Cd₂MgZnSn₄O₁₂ in No. 146 was studied in r²SCAN (remark: doubtful: it includes the strain energy of another functional's geometry), where its energy of mixing ΔE_mix (reference states: CdZnSn₂O₆ and CdMgSn₂O₆, both in space group R3) equals 0.489 meV per atom.